{"compound": "amorphous Al2O3 with 7.2 OH per nm²", "system": "reaction OH* + FC6H4NH2 → C6H5FN* + H2O, 1.11 nm² cell, gas at 10 Pa", "method": "transition-state theory on rev-vdW-DF2//r2SCAN+rVV10", "remark": "not checked against measurements; one patch of a glass that a learned potential made; the slab has a lower form", "Arrhenius activation energy for desorption of the gaseous product at 250 °C [eV]": 0.34, "lg(k_des/s⁻¹) for gaseous product desorption, T = 250 °C": 12.2}
{"compound": "clean Cu(111)", "system": "N atom (bonded to 2 F, and to 2 Cu of the surface) of intact adsorbed NF2, adsorbed at an areal density of 1.14/nm²", "method": "r2SCAN ΔSCF on r2SCAN+rVV10 geometries", "remark": "not checked against measurements", "N 1s chemical shift from nitrogen bonded to 3 H in the free NH3 molecule, vacuum-referenced by adding the adsorbate-free surface's work function [eV]": 0.05, "initial-state N 1s binding energy shift (vs. N bound to 3 H in gaseous NH3, work function of the adsorbate-free surface added) [eV]": 5.14, "N 1s binding-energy shift due to final-state effects, relative to nitrogen bonded to 3 hydrogen atoms in gaseous NH3, after adding the work function of the surface without adsorbates [eV]": -5.09}
{"compound": "zirconium mononitride", "space_group": "No. 225", "system": "freestanding 0.46-nm-thick (100)-oriented thin film, 2 monolayers", "method": "DFT-r2SCAN", "remark": "not checked against measurements", "energy ΔE above the bulk crystalline phase (T = 0 K) [eV per atom]": 0.520, "energy relative to bulk, normalised to the nominal surface area (T = 0 K) [J m⁻²]": 1.59}
{"compound": "transition state of the gas-phase protolysis Pt(CH3)3Cp + CH3OH → Pt(CH3O)(CH3)2Cp + CH4", "system": "on the S = 0 spin surface", "method": "ωB97X-D3(BJ)", "bond-breaking Pt···C distance [Å]": 2.34, "Mayer bond index of the breaking Pt···C bond": 0.43, "bond-breaking H···O distance [Å]": 1.33, "Mayer bond index of the breaking H···O bond": 0.34, "length of the forming Pt–O bond [Å]": 2.17, "Mayer bond index for the forming Pt-O bond": 0.37}
{"compound": "pair of neutral Li and Ne atoms in vacuum", "system": "lowest-energy state found, classical scattering from the repulsive branch, as a function of c.m. collision energy", "method": "scalar-relativistic Hartree-Fock", "remark": "not checked against measurements", "transport cross section at 100 eV [Å²]": 1.19, "transport cross section at 300 eV [Å²]": 0.469, "transport cross section at 1000 eV [Å²]": 0.150, "transport cross section at 3000 eV [Å²]": 0.0455}
{"compound": "wurtzite GaN", "space_group": "P63mc", "system": "Li on Ga's site, net spin 3 μB at charge +1 and 2 μB at charge 0", "method": "DFT-HSE06", "remark": "the same atoms are lower as another defect; the spin is unsure", "(0/+) donor level above the valence band [eV]": 0.07, "(0/+) donor level below the conduction band [eV]": 3.14}
{"compound": "ruthenium aluminide", "space_group": "No. 221", "system": "freestanding 0.78-nm-thick (111)-oriented thin film, 9 atomic planes, both outermost planes Al, [10-1] transport at 300 K", "method": "RPBE on rescaled r2SCAN geometries", "remark": "not checked against measurements", "ballistic conductance normalised to width [G₀/nm]": 5.12, "Sharvin conductance per unit cross section G_Sh/A [×10¹⁵ S/m²]": 0.505, "Sharvin conductance per unit area relative to the bulk value": 0.381, "electrical conductivity normalized to the bulk value for the same constant relaxation time": 0.195}
{"compound": "wurtzite Al0.67Sc0.33N containing 16.7 at.% yttrium relative to total cations", "system": "σ = 0, monodomain, single SQS configuration, Al24Sc16Y8N48", "method": "r2SCAN+rVV10", "remark": "not checked against measurements", "e33 [C/m²]": 2.94, "e31 [C/m²]": -0.83, "e15 [C/m²]": -0.24, "e31,f [C/m²]": -3.11}